DFT results

| crystal | symmetry | system | functional | remark | isotropic ³¹P hyperfine coupling a [MHz] | axial ³¹P hyperfine coupling b (A∥ = a + 2b) [MHz] |
|---|---|---|---|---|---|---|
| GaP (gallium phosphide) | - | interstitial H, charge 0, spin 1/2, about C3v symmetry, nucleus: P with 4 Ga at 2.35 to 2.36 Å, 4.52 Å from the atom with the most spin, mean of 6 alike | DD-PBE0 on HSE06 geometries | this charge is never the stable one; the isotropic part lacks core polarization | 12.1 | 2.14 |
| zinc-blende InP | F-43m | interstitial P, charge 0, spin 1/2, about Cs symmetry, nucleus: P with 1 P at 2.13 Å and 3 In at 2.52 to 2.62 Å, 2.13 Å from the atom with the most spin | PBEsol on HSE06 geometries | the isotropic part lacks core polarization; in a test radical the isotropic part was over 25% off the all-electron value | 16.1 | 66.8 |